## InGaZnO₄ in the amorphous state, O atom (bonded to 1 In, 1 Ga and 1 Zn; 3.42 Å from the defect) at interstitial H (charge -1; as a hydroxyl; nearest metals Zn at 2.2 Å, Zn at 2.3 Å, Ga at 2.4 Å, In at 2.7 Å and In at 3.0 Å)
r2SCAN meta-GGA results
remark: such values missed their lab check; a learned potential made the glass; it may ionize in a larger cell; metals trap two of the electrons, and in HSE06 such forms are almost never as stable as charge +1; includes a lasting rearrangement of the glass
quadrupole coupling C_Q of ¹⁷O: 4.18 MHz
field-gradient asymmetry η: 0.84

## amorphous In-Zn oxide (In:Zn = 1:5), O atom (bonded to 1 In and 3 Zn; 3.36 Å from the defect) at an O vacancy holding one H (charge -1; as H on metal; the missing O was bonded to 4 Zn; nearest metals Zn at 1.8 Å, Zn at 1.9 Å, Zn at 2.2 Å, Zn at 2.8 Å and Zn at 3.4 Å)
r2SCAN meta-GGA results
remark: such values missed their lab check; a learned potential made the glass; it may ionize in a larger cell; metals trap two of the electrons, and in HSE06 such forms are almost never as stable as charge +1
quadrupole coupling C_Q of ¹⁷O: 2.65 MHz
field-gradient asymmetry η: 0.29